Simulation summary

PET-MAD-S 1.6 (machine-learned potential) gives W_Pd in PdAl₂ (#225) (site fraction 1/16) a substitution energy of 4.02 eV.

r2SCAN+rVV10 gives In_Po in PoSe₃ (#229) (site fraction 1/16) (remark: doubtful: the cells may differ in a second way, such as a distortion that only some of them made, so their differences needn't come from the stated change) a substitution energy of -1.70 eV.

HSE06 predicts that S_O (next to 1 Mg, 2 Sn and 1 Zn) in MgZn₃Sn₂O₈ (#12) (site fraction 1/16) (remark: doubtful: it includes the strain energy of another functional's geometry) has a substitution energy of 3.21 eV.

PBEsol gives Ge substituting for Sb in Cs2Ba3Cu2Sb2S10 (P-1) (1 in 4) a substitution energy of 0.40 eV.

r2SCAN gives Ti substituting for Mn (site 1 of 3) in MnGa (R-3m) (1 in 13) (remark: doubtful) a substitution energy of -0.53 eV.

optB88-vdW gives Ca substituting for Sr in infinite-layer SrCuO2 (P4/mmm) (1 in 8) (remark: doubtful: it includes the strain energy of another functional's geometry) a substitution energy of -0.15 eV.

r2SCAN+rVV10 gives Ga_Au (site 3 of 3) in Pd₂Au₅Zn (#55) (site fraction 1/20) (remark: doubtful: it includes the strain energy of another functional's geometry) a substitution energy of -0.86 eV.

SevenNet-0 (machine-learned potential) gives Mn_Cu in Ti₄CuGaN₂ (#187) (site fraction 1/4) a substitution energy of 0.35 eV.

rVV10 predicts that Re_Mo in molybdenum mononitride (#156) (site fraction 1/18) (remark: doubtful: it includes the strain energy of another functional's geometry) has a substitution energy of 1.96 eV.

PBEsol predicts that As_Se in Mg₂CuGaSe₄ (#121) (site fraction 1/20) has a substitution energy of 2.02 eV.

GAM predicts that Br substituting for Te (site 2 of 4) in InGa7Te4S4 (P3m1) (1 in 12) (remark: doubtful: it includes the strain energy of another functional's geometry) has a substitution energy of 0.06 eV.

r2SCAN predicts that As_Te (next to 2 Cd and 2 Mg) in MgCd₃Te₄ (#38) (site fraction 1/16) has a substitution energy of 1.90 eV.

r2SCAN gives P_As in Cs₂SrCdAs₂ (#115) (site fraction 1/16) a substitution energy of 0.30 eV.

PET-OMat-S (machine-learned potential) predicts that Al_Si in CaZn₂Si₂ (#139) (site fraction 1/10) has a substitution energy of 0.03 eV.

PET-OMat-S (machine-learned potential) predicts that Al substituting for Sn in SnZrCl6 (R-3) (1 in 4) has a substitution energy of -0.94 eV.

MS0 gives Ru_Co in Mn₃Co (#221) (site fraction 1/8) (remark: doubtful: it includes the strain energy of another functional's geometry) a substitution energy of 0.47 eV.